First-principles data

Task: estimate the HSE06 hybrid DFT result for the (100) B3N2P surface in I-4m2, tetragonal (8.3 Å thin film).
Answer: calculated minimum direct energy gap 2.220 eV

Q: What does r2SCAN meta-GGA give for Ga3NPSb in Imm2?
A: The electronic density of states near the Fermi level (within about 0.2 eV) is 0.174 states/eV per atom.

Task: estimate the TM result for a neutral Te vacancy (site 3 of 3) in MgZn2Te3 in Cmc21 (24-atom cell, from the pure elements) (remark: doubtful: it includes the strain energy of another functional's geometry).
Answer: ΔEf 3.41 eV

Q: What does r2SCAN meta-GGA give for a neutral Sn-on-Hf antisite defect in SnHf2MoS8 in C2/m, monoclinic (calculated in a cell of 24 atoms)?
A: The average outward displacement of the defect's nearest neighbors is 0.028 Å and the maximum host-atom displacement is 0.225 Å.

Q: What does HSE06 hybrid DFT give for a thin film exposing the (101) face of Rh5Zn (slab thickness ca. 10 Å, Miller indices {331} in the underlying cubic lattice, Pt substitution at the outermost Rh positions)?
A: The calculated energy gap is 0.00 eV.

Task: estimate the r2SCAN+D4 result for AgInTe2 in P-4m2.
Answer: calculated largest energy gap near the Fermi level 0.278 eV and calculated occupied-unoccupied gap 0.278 eV
In the lab, AgInTe2 (chalcopyrite, I-42d) shows a band gap of 0.97 eV (300 K).

Task: estimate the r2SCAN+D3(BJ) result for a neutral Se-on-S antisite (site 4 of 6) in TaMoS3Se in P3m1 (36-atom cell, from the pure elements).
Answer: ΔEf 0.39 eV

Task: estimate the r2SCAN meta-GGA result for a neutral H vacancy defect in a sheet of YHBrI (calculated in a cell of 36 atoms) (remark: doubtful).
Answer: ionisation energy 4.23 eV

Q: What does r2SCAN meta-GGA give for Rh2Ga2Ge in P-3m1?
A: The electronic density of states near the Fermi level (within about 0.4 eV) is 0.479 states/eV per atom.

Q: What does TASK give for a neutral Ge vacancy (site 3 of 5) in SiGe5N8 in Pm (28-atom cell)?
A: The M_tot per cell is 3.999 μ_B and the largest local magnetic moment (spin contribution) is 0.699 μ_B.

Task: estimate the EAM (force field) result for CoPdPt2Cu10 in Pm.
Answer: vt (polycrystal) 1.857 km/s and ΘD (elastic) 269.5 K

Task: estimate the GGA-PBEsol result for MgSc4AgZn2 in R-3m, rhombohedral.
Answer: C33 151.2 GPa, C44 31.51 GPa, ν_VRH 0.289, polycrystalline longitudinal elastic wave velocity vl 5.105 km/s, vt (polycrystal) 2.782 km/s and ΘD (elastic) 344.3 K

Q: What does HSE06 hybrid DFT give for CsRbCd2SbAs in Imm2?
A: The atomic volume is 33.9 Å^3/atom.

Task: estimate the GGA-PBEsol result for a neutral Mn vacancy defect in NaMnO4 (sodium permanganate) in P21/c, monoclinic (calculated in a cell of 24 atoms) (remark: doubtful: this method may have relaxed the cell to another structure than the given one).
Answer: M_tot per cell 1 μ_B and largest local magnetic moment (spin contribution) 0.256 μ_B

Task: estimate the HSE06 hybrid DFT result for the (100) surface of La4RuIr in Cmmm (4.7 Å film).
Answer: vacuum work function 2.81 eV

Task: estimate the AM05 result for a neutral Ti-on-Zr antisite (site 1 of 2) in Ti2Zr2MoC5 in R3m (40-atom cell).
Answer: electronic density of states near the Fermi level (within about 0.4 eV) 0.265 states/eV per atom

Task: estimate the WC result for YNbN2O in Pmc21.
Answer: orientationally averaged effective hole mass (harmonic average) 0.913 m0

Task: estimate the DFT-LDA result for the (110) Y3CoTe surface in P21/m, monoclinic (13.8 Å thin film).
Answer: vacuum work function 3.49 eV

Q: What does DFT-LDA give for a Hf-on-Sn substitution in IrSn in P-3m1, trigonal (substituted fraction x = 1/18)?
A: The electronic density of states near the Fermi level (within about 0.4 eV) is 0.441 states/eV per atom.

Q: What does GGA-PBEsol give for NaAcPo2 in R-3m, rhombohedral?
A: The CBM effective mass is 0.39 m0.

Task: estimate the r2SCAN+D3(BJ) result for a (110) slab of Ca2NH (calcium nitride hydride) in Fd-3m, cubic (8.8 Å thin film).
Answer: surface energy σ 1.52 J/m2

Q: What does HSE06 hybrid DFT give for a Cl-on-N substitution in Ba3FeN3 in P63/m, hexagonal (substituted fraction x = 1/12)?
A: The electronic density of states near the Fermi level (within about 0.4 eV) is 0.101 states/eV per atom, the M_tot per cell is 0.000 μ_B and the largest local magnetic moment (spin contribution) is 2.852 μ_B.

Q: What does r2SCAN meta-GGA give for the (100) La6ZnIn surface in I4/mmm, tetragonal (13.2 Å thin film)?
A: The ⟨dNN⟩ is 3.327 Å, the film thickness measured between the outermost atomic centers is 11.37 Å and the minimum distance between any two atoms is 3.231 Å.

Task: estimate the GGA-PBEsol result for the (10-10) La3IrSn3Ge2 surface in P-62m, hexagonal (19.8 Å thin film) (remark: doubtful: the cells may differ in a second way, such as a distortion that only some of them made, so their differences needn't come from the stated change).
Answer: electronic density of states near the Fermi level (within about 0.2 eV) 0.477 states/eV per atom